- hafnium monocarbide (Fm-3m, #225), Y diffusion via vacancies, on Hf's site, paired with a vacancy of Hf: optB86b-vdW on r2SCAN geometries (remark: not checked against measurements; a lower path may be missing; activation energies built on it missed their lab check) Em (3D) 5.08 eV, highest saddle-point energy for solute jumps, relative to the most stable solute–vacancy pair 3.58 eV
- titanium disilicide (Cmcm, #63), Pt diffusion via vacancies, on Ti's site, paired with a vacancy of Ti, axes a < c < b: RPBE on r2SCAN geometries (remark: not checked against measurements; activation energies built on it missed their lab check) activation energy for migration in the [001] direction 3.68 eV, upper bound on the migration barrier for three-dimensional diffusion 5.50 eV, highest saddle-point energy for solute jumps, relative to the most stable solute–vacancy pair 3.68 eV
- tantalum disilicide (P6222, #180), Sn diffusion via vacancies, on Si's site, paired with a vacancy of Si: r²SCAN (remark: not checked against measurements; activation energies built on it missed their lab check) activation energy for migration in the [1-10] direction 1.06 eV, upper bound on the migration barrier for three-dimensional diffusion 1.14 eV, highest saddle-point energy for solute jumps, relative to the most stable solute–vacancy pair 0.75 eV
- AlSc (Pm-3m, #221), La diffusion via vacancies, on Sc's site, paired with a vacancy of Sc: r²SCAN (remark: not checked against measurements; the whole cell distorts, so it may depend on the cell's size; an upper bound; activation energies built on it missed their lab check) Em (3D) 1.86 eV, highest saddle-point energy for solute jumps, relative to the most stable solute–vacancy pair 1.30 eV